Calculations on MnLiCl3 (P6_322, No. 182) with r2SCAN+U yield a maximum on-site magnetic moment of 4.52 Bohr magnetons, a μ_0M of 0.00 T and a lowest energy among non-FM spin configurations, referenced to FM of -22 meV per magnetic atom.
With r2SCAN+U, we obtain for V2Ag6F9 (C2/c, No. 15) a volume per atom of 14.1 A^3/atom.
With r2SCAN+rVV10, we obtain for AuSiP (R3m) a density of 7.07 g/cm3, an energy above the lowest-energy combination of other phases of -92 meV/atom and an atomisation energy per atom of 4.27 eV atom⁻¹.
Calculations on TmWO4Cl (P-1) with HSE06 yield a formation energy of -2.68 eV atom⁻¹.
With a test of r2SCAN+U+rVV10's magnetic order (no splitting calculated), we obtain for VCl2 (Fd-3m) a HSE06 mean altermagnetic band splitting of 0.000 eV.
With r2SCAN+rVV10, we obtain for WCuRbS4 (I-4, No. 82) a calculated direct gap E_g^dir of 2.15 eV.
Calculations on TiCuLaBa2O7 (I4mm, No. 107) with r2SCAN yield a maximum on-site magnetic moment of 0.77 Bohr magnetons, a μ_0M of 0.00 T and a lowest energy among non-FM spin configurations, referenced to FM of -166 meV per magnetic atom.
With r2SCAN, we obtain for Co12P7 (P-6) a net spin moment of 0.00 μB/atom.